DFT results

[LAK ΔSCF on r2SCAN geometries] Mo(110)/a-Al2O3/Mo(110) stack with 6.2 extra O atoms per nm², Al atom (bonded to 4 O at 1.77 to 1.88 Å; 2.6 Å from the defect's centre; 2.5 Å into the amorphous Al2O3 from the electrode's outer plane) at H on O's site (1.0 Å outside the electrode's outer plane) in a stack (remark: atoms' shifts narrowly missed their lab check; one small model of the interface; the stack has a lower, rebuilt form; the oxide's binding energies are probably too high): core-level Al 2p binding energy (from the Fermi level, calibrated to one measured line) = 74.42 eV